Calculated properties

Calculations on CF₂OS (P2₁/c) with rVV10 yield a computed smallest direct gap of 2.957 eV.

With HSE06+D3(BJ), we obtain for C₄H₃BrN₂ (P2₁/c) (pressure: 1 GPa) a computed smallest direct gap of 4.502 eV.

With mBJ, we obtain for RbSbF4 (C2) (on the lattice of CsSbF4) a computed smallest direct gap of 5.800 eV.

Calculations on Li₃PSSe₃ (Cm) with hybrid DFT (HSE06) yield a computed smallest direct gap of 3.167 eV and a hole mass (harmonic mean over directions) of 1.076 m_e.

With PBEsol0, we obtain for BeP₂ (P2₁/c) (pressure: 5 GPa) a computed smallest direct gap of 2.376 eV.

Calculations on CaSF (C2/m) with HSEsol+SOC yield a computed smallest direct gap of 3.735 eV, a shear modulus (Hill average) of 21.01 GPa, a Young's modulus (Hill average) of 55.69 GPa, a Poisson's ratio (Hill average) of 0.326, a longitudinal speed of sound in a polycrystal of 5.414 km/s and a transverse speed of sound in a polycrystal of 2.754 km/s.

With hybrid DFT (HSE06), we obtain for chalcopyrite AgGaSe2 (I-42d) (+1.12% shear strain between [001] and [110]) a computed smallest direct gap of 1.455 eV, a median energy of the optical transitions of 5.869 eV, an energy relative to the unstrained cell of 0.250 meV/atom and a shear stress of 0.276 GPa. As measured, unstrained AgGaSe2 (chalcopyrite, I-42d) has a band gap of 1.8 eV (298 K).

Calculations on PbH₃Br (Cmc2₁) (pressure: 5 GPa) with DFT (LDA) yield a computed smallest direct gap of 2.357 eV.

With HSE06@PBE, we obtain for Cs₂SnF₆ (Fm3̄m) (lattice fixed to that of Cs₂GeF₆) a computed smallest direct gap of 8.123 eV.

Calculations on BePbN₂ (I4̄2d) with DFT-PBEsol yield a computed smallest direct gap of 0.220 eV.

With DD-RSH-CAM, we obtain for C12H12N2Te2 (P-1) (+2.4% uniaxial strain along [001], other dimensions held) a computed smallest direct gap of 3.185 eV.

With HSE12, we obtain for Gd2S3-type Y₂O₃ (Pnma) a computed smallest direct gap of 4.797 eV. Experimentally, Y2O3 (Ia-3) has a band gap of 5.6 eV (approximate value).

With hybrid DFT (HSE06), we obtain for AuVF6 (R-3) (+3% uniaxial strain along [0001], other dimensions held) a computed smallest direct gap of 2.056 eV, an energy relative to the unstrained cell of -0.455 meV/atom and a uniaxial stress, positive in tension of 0.349 GPa.

Calculations on Mg₄Zr₃TiO₁₂ (P4/mmm) (pressure: 2 GPa) with hybrid DFT (HSE06) yield a computed smallest direct gap of 2.071 eV.

Calculations on AuPO₂ (Pm) with B3PW91 yield a computed smallest direct gap of 2.415 eV.

Calculations on C16H8Br2As2O2 (P21/c) with HISS (remark: doubtful: the cells may differ in a second way, such as a distortion that only some of them made, so their differences needn't come from the stated change) yield a computed smallest direct gap of 1.320 eV and a hole mass (harmonic mean over directions) of 0.577 m_e.